Calculated properties

With r2SCAN+rVV10, we obtain for monoclinic Sn2MoO5 (P21/c) a shear modulus G of 17 GPa and an E-modulus of 42 GPa. Calculations on rhombohedral Sr3Sc4O9 (R32) with r2SCAN yield a shear modulus G of 64 GPa and an E-modulus of 166 GPa.